With GGA-PBEsol, we obtain for hexagonal ZrFeGa (space group P-62m, #189) a computed band gap of 0.00 eV.
Calculations on a neutral Ba monovacancy (V_Ba) (15-fold site) in monoclinic Ba2YB2O6Cl (space group P21/m, #11) (48 atoms per supercell) with GGA-PBEsol yield a net spin moment of the cell of 0.005 μB and a largest spin moment on one atom of 0.213 μB.
With HSE, we obtain for a neutral Si vacancy (site 11 of 12) in Si6C (space group R3m) (42-atom cell, Si-rich) (remark: doubtful: it includes the strain energy of another functional's geometry) a defect formation energy of 3.11 eV.
With vdW-DF3-opt2, we obtain for orthorhombic ScHfGe4 (space group Amm2, #38) (remark: doubtful: it includes the strain energy of another functional's geometry) an energy of formation of -0.59 eV per atom.
With BLYP, we obtain for a C-for-N substitution (C_N) (site 1 of 8) in tetragonal ZrTiN2 (space group P4mm, #99) (6.25% C-doped) a density of states within about 0.4 eV of the Fermi level of 0.411 states/eV per atom.
With HISS, we obtain for the rhombohedral InBiTe2(11-20) surface (space group R3m, #160) (thickness t = 11.0 Å) an electron affinity of 3.69 eV.
With r²SCAN, we obtain for the orthorhombic Ag3GeS4(010) surface (space group Pmn21, #31) (thickness t = 13.6 Å) a density of states within about 0.2 eV of the Fermi level of 0.573 states/eV per atom.
Calculations on MgPt4PdSb (space group P4/mmm) with MS-PBEl yield a density of states within about 0.4 eV of the Fermi level of 0.443 states/eV per atom.